Calculated properties

r²SCAN gives cubic BN (F-43m) with S/(S+N) = 6.25% (5.3×10²¹ cm⁻³) (periodically repeated neutral dopants, lattice constants fixed at the undoped r2SCAN values, no SOC) (remark: the same calculation in HSE06 missed its lab check) an optical m* for n-type carriers of 0.512 m_e and an unscreened plasma energy ħω_p of 3.78 eV. TASK on r2SCAN geometries gives Zn2SnO4 (P4122) doped with 3.1×10^21 cm^-3 Mo on Zn sites (12.5% substitution) (neutral dopant in a periodic supercell, site coordinated by 6 O, undoped r2SCAN lattice parameters, without SOC) (remark: the same calculation in HSE06 missed its lab check) an optical m* for n-type carriers of 0.701 m_e and an unscreened plasma energy ħω_p of 2.46 eV.